isolated neutral Ti–La atom pair, lowest state found, referenced to the free atoms / scalar-relativistic LDA (remark: not checked against measurements) / interatomic potential at 1.3 Å 39.42 eV / interatomic potential at 1.4 Å 24.00 eV / interatomic potential at 1.5 Å 13.85 eV / interatomic potential at 1.6 Å 6.973 eV / interatomic potential at 1.8 Å -0.452 eV / interatomic potential at 2 Å -3.070 eV